| formula | system | method | remark | force pulling the Al(OH) back (at 120.03 fs) [eV/Å] | force pulling the Al(OH) back (at 150.03 fs) [eV/Å] | force pulling the Al(OH) back (at 181.53 fs) [eV/Å] |
|---|---|---|---|---|---|---|
| AlN(0001) surface with OH on 75 % of the outermost Al atoms and H₂O on the remaining 25 % | recoil ejection of Al(OH) from the surface, kick along the outward normal to the group Al(OH) as a whole, which has 3 Al-N bonds to the surface and whose Al lies 2.28 Å below the highest atom, 1.00 nm² cell at 0 K, one trajectory after a recoil of 12.62 eV | r²SCAN molecular dynamics | may be off, as the trajectory didn't conserve energy well | -0.24 | -0.03 | -0.01 |